At the the study of a defect (r²SCAN, along one configuration coordinate) level, Bi-site Sb in Bi2(SeO3)2(SeO4) (C2/c) shows a defect emission linewidth (FWHM) at room temperature of 0.72 eV and a defect electron-phonon coupling strength (Huang-Rhys S) of 19.7.